DFT results

Q: What does PBEsol give for CdCa₂AsSb in Cmc2₁?
A: The bulk modulus is 43 GPa.

Q: What does HSE06 give for PtNiTa₄ in I422?
A: The bulk modulus is 245 GPa.

Q: What does HSE06+D3(BJ) give for GaIn₂Hg₃Te₃I₃ in P31m?
A: The bulk modulus is 25 GPa.

Q: What does MACE-MPA-0 (machine-learned potential) give for Al₃La₄O₁₀ in I4/mmm?
A: The bulk modulus is 169 GPa.

Task: estimate the SG4 result for Ga4As2PBi in P-42m.
Answer: bulk modulus 63 GPa

Task: estimate the SevenNet-0 (machine-learned potential) result for YNaRbCsCl₆ in F4̄3m.
Answer: bulk modulus 18 GPa

Task: estimate the HSE06 result for MgHgZn2S4 in Cm.
Answer: bulk modulus 65 GPa

Task: estimate the PBEsol result for CaCuZnAl in R3m.
Answer: bulk modulus 57 GPa

Task: estimate the r2SCAN result for Al₃BAs₂P₂ in Cm.
Answer: bulk modulus 93 GPa

Task: estimate the HSE06 result for CuRh₂Mo in I4/mmm.
Answer: bulk modulus 269 GPa

Task: estimate the PBEsol result for PdPt₂Ti₂ in P4/mbm.
Answer: bulk modulus 199 GPa

Q: What does PBEsol give for Ni₂CoWSi₅ in P3m1?
A: The bulk modulus is 185 GPa.

Q: What does PBEsol give for Mg₆TeSe₅ in C2/m?
A: The bulk modulus is 61 GPa.

Task: estimate the PBEsol result for Sn₂CdPbSe₄ in Pmmm.
Answer: bulk modulus 58 GPa

Task: estimate the PBEsol result for Ag₅Pt₇ in C2/m.
Answer: bulk modulus 212 GPa

Task: estimate the MACE-MPA-0 (machine-learned potential) result for ZnNi₂ScY in Imm2.
Answer: bulk modulus 91 GPa

Task: estimate the PBEsol result for V3Ru4Ni in I4/mmm.
Answer: bulk modulus 273 GPa

Q: What does PET-OMat-S (machine-learned potential) give for Fe3Co5 in P3m1?
A: The bulk modulus is 105 GPa.

Task: estimate the PBEsol result for Y₄AsTe₃ in I4/mmm.
Answer: bulk modulus 70 GPa

Q: What does PET-OMat-S (machine-learned potential) give for ScCu2Al3 in P6/mmm?
A: The bulk modulus is 98 GPa.

Q: What does SevenNet-0 (machine-learned potential) give for PdAuIn in R-3m (remark: doubtful: the cell is unstable against strain in DFT)?
A: The bulk modulus is 81 GPa.

Q: What does PBEsol give for Ti4TaRu3Cu2 in R3m?
A: The bulk modulus is 203 GPa.

Task: estimate the PET-OMat-S (machine-learned potential) result for LaCe2Fe3Ge9 in Fmm2.
Answer: bulk modulus 95 GPa

Task: estimate the MACE-MPA-0 (machine-learned potential) result for ScLaAs₂Te₂ in Pmn2₁.
Answer: bulk modulus 57 GPa